Simulation summary

Calculations on Pt3Cu5 (Cmmm) with DFT (r2SCAN) yield an elastic constant C11 of 229 GPa, an elastic constant C12 of 188 GPa, an elastic constant C13 of 179 GPa, an elastic constant C22 of 257 GPa, an elastic constant C23 of 172 GPa and an elastic constant C33 of 259 GPa.
Calculations on KTl2TcBr8 (P2/m) with hybrid DFT (HSE06) yield a calculated band gap of 0.00 eV.
Calculations on Ca3ScPd4 (P4/mmm) with DFT (r2SCAN) yield a K0 of 70 GPa.
With r2SCAN+rVV10, we obtain for MnTe2 (manganese ditelluride) (R-3m) an average QTAIM atomic volume of Mn of 12.2 Å³ and an average QTAIM atomic volume of Te of 34.3 Å³.
Calculations on Ba3Ti3O6(BO3)2 (P-62m) with DFT (r2SCAN) yield an in-plane electron effective mass m*ab of 2.8 m_0 and a conduction-band effective mass along c of 0.58 m_0.
With DFT (r2SCAN), we obtain for Y2RhPt3Al4 (P-4m2) a G-modulus of 30.6 GPa, a Young's modulus E of 85.5 GPa, a negative ratio of transverse to axial strain of 0.40, a ρ of 8.95 g/cm3, an incompressibility K of 140 GPa and an elastic anisotropy (universal index) of 3.0.
Calculations on Y6GeAs2Se3 (C2/m) with DFT (r2SCAN) yield a product of resistivity and electron mean free path along the least favourable axis of 25.3 ×10⁻¹⁶ Ω m².
Calculations on KCd2Zn2P3 (R-3m) with DFT (r2SCAN) yield a ⟨q_Bader⟩(K) of 0.79 e, a ⟨q_Bader⟩(Cd) of 0.57 e, a ⟨q_Bader⟩(Zn) of 0.65 e and a ⟨q_Bader⟩(P) of -1.08 e.
With DFT (r2SCAN), we obtain for Sc5MgAu6 (Immm) a density of states at the Fermi level with spin-orbit coupling of 0.58 per eV per atom.
Calculations on KNbI6 (F-43m) with r2SCAN+rVV10 yield a calculated direct gap Eg,dir with spin-orbit coupling included of 0.50 eV.
Calculations on ZnBeS2 (Pmn21) with DFT (r2SCAN) yield an atomic volume of 16.9 Å³/atom.
Calculations on SrCrOsO6 (P312) with DFT (r2SCAN) yield an atomic volume of 13.4 Å³/atom.